DFT results

Formula	Symmetry	System	Functional	Remark	Result
the gas-phase ion-pair formation e⁻ + CuH(acac) → CuH⁺ + acac⁻ + e⁻	-	acac: acetylacetonato	PBE0-D3(BJ)//ωB97X-D3(BJ)	not checked against measurements	reaction threshold energy from thermochemistry at 0 K 9.31 eV
BaPt4Ge12	Im-3	r2SCAN structure	r2SCAN+SOC + Boltzmann transport with a constant mean free path	the same calculation in r2SCAN missed its lab check	ordinary low-field Hall coefficient R<sub>H</sub> at 295 K (negative for electrons) 4.21 ×10⁻¹⁰ m³/C
RhSi	Pnma	O trapped at a vacancy of Si	DFT (r2SCAN)	not checked against measurements	log10 of the vacancy concentration per host atom required to trap 50% of the O at 100 °C -24.6; log10 of the vacancy concentration per host atom required to trap 50% of the O at 400 °C -13.8; log10 of the vacancy concentration per host atom required to trap 50% of the O at 800 °C -8.8
elementary step CH<sub>3</sub>N(C)CH<sub>3</sub>* + O* → CH<sub>3</sub>N(C)CH<sub>2</sub>* + OH* on W(110)	-	-	harmonic transition-state theory on optB88-vdW//rev-vdW-DF2	the same calculation in rev-vdW-DF2 missed its lab check on barriers	log10(k<sub>f</sub>/s⁻¹) at 200 °C, per site at unit coverages -2.2; log10(k<sub>f</sub>/s⁻¹) at 300 °C, per site at unit coverages 0.3; log10(k<sub>f</sub>/s⁻¹) at 400 °C, per site at unit coverages 2.1; log₁₀(k_−1/s⁻¹), reverse step, per site with θ = 1 for each reacting adsorbate, T = 300 °C 8.8
WSi<sub>2</sub> (tungsten disilicide)	-	[1-10] step on the (110) surface, C11b structure, unreconstructed, one layer high, from the vicinal (3 3 -2) surface with terraces 11.7 Å wide, second lowest-energy edge termination in PBEsol at midway chemical potentials, whose least coordinated atom is Si with 5 neighbours, stoichiometric	LDA on rescaled PBEsol geometries	such dipoles came out smaller than the few measured ones	step dipole moment per repeat unit (positive when it reduces the work function) -0.219 D
reaction Ru(EtCp)(dmpd)(g) + 28 N2O(g) → Ru(s) + 14 CO2(g) + 10 H2(g) + 28 N2(g)	-	dmpd: 2,4-dimethylpentadienyl	rev-vdW-DF2	this method missed its lab check, putting depositions too far uphill	E<sub>elec</sub>(products) − E<sub>elec</sub>(reactants) -62.02 eV; Δ<sub>r</sub>G at 200 °C, p<sub>i</sub> = 1 bar for every gas -80.36 eV; Δ<sub>r</sub>G at 300 °C, p<sub>i</sub> = 1 bar for every gas -83.55 eV; Δ<sub>r</sub>G at 400 °C, p<sub>i</sub> = 1 bar for every gas -86.82 eV
gaseous FeCpMe(CO)⁻	-	doublet, anion of: carbonyl(cyclopentadienyl)(methyl)iron	ωB97X-D3(BJ)	-	min. Fe-C distance (centre to ligand) 1.713 Å; maximum centre-to-ligand Fe–C distance 2.214 Å; C-Fe-C bond angle 95 °; lowest value of ∠C–Fe–Cp 130 °; maximum C–Fe–Cp angle 135 °
InGaZnO<sub>4</sub> (amorphous, quench rate = 3 K/ps)	-	O atom (bonded to 1 In, 1 Ga and 2 Zn; 3.48 Å from the defect) at interstitial H (charge -1; as a hydroxyl; nearest metals Zn at 2.3 Å, Zn at 2.5 Å, In at 2.6 Å, In at 2.6 Å and Ga at 3.0 Å)	DFT (r2SCAN)	not checked against measurements; a learned potential made the glass; it may ionize in a larger cell; metals trap two of the electrons, and in HSE06 such forms are almost never as stable as charge +1; without the cell's charged background, about 0.2 eV higher per unit of positive charge; with the core hole its sign may differ	initial-state O 1s core-level binding energy shift relative to the O average in the defect-free film 0.03 eV; defect-induced initial-state shift in the O 1s binding energy of the same atom 0.05 eV
dissociative electron attachment to gas-phase NI yielding I⁻ and N	-	-	ωB97M-V//ωB97X-D3(BJ)	not checked against measurements	reaction threshold energy from thermochemistry at 0 K -1.37 eV
MoP	P-6m2	dissolved Cu, rich limits set by the pure elements or spontaneous vacancies, ignoring other compounds	RPBE on r2SCAN geometries	not checked against measurements	equilibrium E<sub>a</sub> for interstitial diffusion from the ground-state site, Mo-rich 4.02 eV; equilibrium E<sub>a</sub> for interstitial diffusion from the ground-state site, P-rich 4.18 eV
Cu(H<sub>2</sub>O)<sub>4</sub>+ + C<sub>2</sub>H<sub>2</sub>N<sub>3</sub>- = Cu(C<sub>2</sub>H<sub>3</sub>N<sub>3</sub>)(OH) + 3 H<sub>2</sub>O (in aqueous solution)	-	ligand, in any protonation state: 1,2,4-triazole	PBE0-D3(BJ)/SMD//B3LYP-D4 with no outer waters	the same calculation in ωB97M-V/SMD missed its lab check; the method's mean absolute error on like measurements is 8.8 log units	log10 of the association constant at 25 °C 14.7
CH<sub>3</sub>OH adsorbed on the Mo (321) facet	-	-	r2SCAN+rVV10//rev-vdW-DF2	the same calculation in rev-vdW-DF2 missed its lab check	adsorbate binding energy (negative = attractive) -1.20 eV; formation energy referenced to gas-phase CH<sub>4</sub>, H<sub>2</sub>O and H<sub>2</sub> 0.08 eV